First-principles data

HSE predicts that Y$_3$BiO$_7$ (space group Cmcm) has a magnetic moment of 0.00 μ_B/atom.

r²SCAN predicts that Y$_5$Ag$_2$Bi (space group I4/mcm) has a density of 6.57 g/cm3, an energy relative to competing phases of 10 meV/atom, an atomisation energy per atom of 4.02 eV atom⁻¹ and a Fermi-level density of states of 0.90 per eV per atom.

the study of adsorption in HSE06+D4 (starting from r2SCAN's structures) gives the Zr$_2$GePS$_2$(0 0 1) surface (space group P$\bar{4}$m2) a hydrogen adsorption energy E$_{ads}$ at the HSE06-D4 level of 0.76 eV, an adsorption energy E$_{ads}$ of CO calculated using HSE06 with the D4 dispersion correction of -0.47 eV and a HSE06-D4 adsorption energy of H relative to that of CO of 1.23 eV.

r²SCAN gives the (132) surface of LaSc3O5 (space group Cmcm) a workfunction of 2.56 eV.

HSE gives Zn4HfS6 (space group P2/m) a calculated smallest direct gap of 1.31 eV.

r²SCAN gives La$_{15}$Cu$_{16}$InO$_{16}$S$_{16}$ (space group I4mm) a density of 6.15 g/cm3, an energy relative to competing phases of 18 meV/atom and an atomisation energy per atom of 5.55 eV atom⁻¹.

r²SCAN gives Mn$_6$AlSi (space group P4/mmm) a V/N of 12.7 Å³/atom.

r²SCAN predicts that NaCu3Ti2Ta2O12 (space group Pn-3) (remark: the magnetic order is undecided) has a magnetic moment of 0.10 μ_B/atom.

DD-r2SCANH predicts that (N$_2$O)(CF$_4$)$_2$(PF$_5$)$_5$ (space group R3m) has an E$_g$^dir − E$_g$ (DD-r2SCANH) of 0.02 eV.

r²SCAN predicts that CaGeN$_2$ (space group I$\bar{4}$2d) has a V/N of 13.1 Å³/atom.

HSE gives Zn$_2$(OH)$_3$Cl (space group Pnma) a calculated smallest direct gap of 4.81 eV.

r²SCAN predicts that K8W3S7 (space group R-3) has a ΔE$_f$ of -0.89 eV atom⁻¹.